derived from HSE06, and from the study of self-trapping (r2SCAN, with the carrier's self-interaction removed), with any spin-orbit correction gives Ag2WO4 [P-1] a calculated band gap, with any spin-orbit shift, less the depth of the self-trapped hole's level of 2.36 eV.
derived from HSE06, and from the study of self-trapping (r2SCAN, with the carrier's self-interaction removed), with any spin-orbit correction predicts that clinoenstatite-type MgGeO3 has a calculated band gap, with any spin-orbit shift, less the depth of the self-trapped hole's level of 2.59 eV.